Computed values

Q: What does DD-RSH-CAM give for CoAg₃C₆P₆ (P3̄1m, trigonal)?
A: The theoretical direct gap E_g,dir is 2.766 eV.